SiW (space group P4/nmm) | HSE | density of states within about 0.2 eV of the Fermi level: 0.189 states/eV per atom | mean Fermi velocity: 5.884 10⁵ m/s
Y2Pt3Si (space group R-3m) | GGA-PBEsol | density of states within about 0.2 eV of the Fermi level: 0.392 states/eV per atom | shear modulus (Hill average): 81.42 GPa | Young's modulus (Hill average): 210.5 GPa | elastic constant C11: 313.2 GPa | elastic constant C12: 99.06 GPa | elastic constant C13: 100.7 GPa